Al3AgAsPS2 (Pmc21, #26) was studied in r2SCAN meta-GGA (remark: or more), where its hole mass in the heaviest direction equals 50 mₑ.

Within r2SCAN meta-GGA, FeMn4B5 (Pnma, #62) is found to have a shear modulus of 193 GPa and a Young's modulus of 462 GPa.

TaS2I2 (C2/m, #12) was studied in G0W0@r²SCAN (with r²SCAN's spin-orbit coupling added), where its calculated least direct gap by G0W0 with spin-orbit coupling equals 2.65 eV and its calculated excess of the least direct gap over the band gap by G0W0 with spin-orbit coupling equals 0.05 eV.

Within r2SCAN meta-GGA, a Cd2Zn4N3H6F9(301) slab (Pmn21, #31) is found to have a surface energy of 0.30 J/m2.

GaBP2 (I-42d, #122) was studied in HSE06 hybrid DFT, where its calculated least direct gap equals 1.76 eV and its calculated band gap with spin-orbit coupling equals 1.62 eV.

ZnCa2LiAsTe2 (R3m, #160) was studied in HSE06 hybrid DFT, where its magnetic moment equals 0.00 μB/atom.

Within r2SCAN meta-GGA, a CuLi7Si4O12(100) slab (P1, #1) is found to have a surface energy of 0.63 J/m2.

Within the study of a defect (r²SCAN, against HSE06's band edges), interstitial H in MgGa2O4 (P2/c) is found to have a defect's formation energy in mid-gap, under the growth that favours it of 0.68 eV.

a Sn2Rh2Mg(10-11) slab (P-3m1, #164) was studied in r2SCAN meta-GGA, where its surface energy equals 1.21 J/m2.

Hf4ScTe4 (I4/m, #87) was studied in DFT (PBEsol), where its formation energy equals -0.70 eV/atom.

Within HSE06 hybrid DFT, Lu2Ca9O12 (C2/m, #12) is found to have a magnetic moment of 0.00 μB/atom.

Al3CuPN5 (C2221, #20) was studied in r²SCAN+rVV10, where its bulk modulus equals 221 GPa.

Within r2SCAN meta-GGA, EuZr6WO16 (I-4m2) is found to have a volume of 11.4 Å³/atom.

Within r2SCAN meta-GGA, Cs3Bi7O9Te3 (P-3) is found to have a bulk modulus of 19 GPa.

Pd3Te2 (P21/m, #11) was studied in r2SCAN meta-GGA, where its density equals 8.88 g/cm³, its energy above competing phases equals 85 meV/atom, its cohesive energy equals 3.68 eV/atom and its states at Fermi level equals 0.51 per eV per atom. In experiments on Pd3Te2 (Rh3Te2 type, Cmcm), the density is 9.87 g/cm³ (X-ray density, X-ray diffraction).

Within r2SCAN meta-GGA, a W3Sn2Cs2O12(100) slab (P213, #198) is found to have a surface energy of 0.24 J/m2.

Within r2SCAN meta-GGA, a TlHfO5As(001) slab (P41, #76) is found to have a surface energy of 0.94 J/m2.

LiCuMgSiO4 (Pc) was studied in HSE06 hybrid DFT, where its calculated least direct gap equals 3.07 eV.

Within r²SCAN+rVV10, HfZnMgO4 (P4122, #91) is found to have a magnetic moment of 0.00 μB/atom.

an AlZnTi2(110) slab (P4/mmm, #123) was studied in DFT (PBEsol), where its surface energy equals 1.90 J/m2.

Within r2SCAN meta-GGA, Pd3Ca (Pm-3m, #221) is found to have a calculated band gap of 0.00 eV.

Ti7Ba31NaPN32 (P1, #1) was studied in r²SCANh, where its magnetic moment equals 0.00 μB/atom.

Within r2SCAN meta-GGA, an AlIrW(210) slab (F-43m, #216) is found to have a surface energy of 2.60 J/m2.

Within r2SCAN meta-GGA, CsSiTe2 (P42/nmc, #137) is found to have a density of 3.88 g/cm³, an energy above competing phases of 28 meV/atom and a cohesive energy of 3.13 eV/atom.

a MoScSrNaO6(112) slab (Pc, #7) was studied in r2SCAN meta-GGA, where its surface energy equals 1.23 J/m2.

CrMoB2 (I41md, #109) was studied in DFT-LDA, where its calculated band gap equals 0.00 eV.

Within r2SCAN meta-GGA, Hf3ZnC2Bi (R3m, #160) is found to have a density of 11.56 g/cm³, a cohesive energy of 6.09 eV/atom and a states at Fermi level of 0.361 per eV per atom.

Within r2SCAN meta-GGA, Cu29O16 (R-3m, #166) is found to have a bulk modulus of 82 GPa.

Within r²SCAN+U, CuFe5O9 (P-1) is found to have a density of 5.38 g/cm³ and an energy above competing phases of 15 meV/atom.

Sr5O4 (R-3m, #166) was studied in r²SCAN+rVV10, where its density equals 4.62 g/cm³, its energy above competing phases equals 77 meV/atom, its cohesive energy equals 4.97 eV/atom and its states at Fermi level equals 0.26 per eV per atom.

Within r2SCAN meta-GGA, CdPt3Co2 (P4/mmm, #123) is found to have a shear modulus of 70 GPa and a Young's modulus of 189 GPa.

YNi (Cmcm) was studied in r2SCAN meta-GGA, where its shear modulus equals 22 GPa and its Young's modulus equals 60 GPa.